DFT results

Task: estimate the r2SCAN result for an IrCo8(001) slab (space group I4/mmm) (3.5 Å film) (remark: doubtful).
Answer: electronic DOS in a window of about ±0.2 eV centered on the Fermi energy 0.694 states/eV per atom and near-EF spin polarization -59.83 %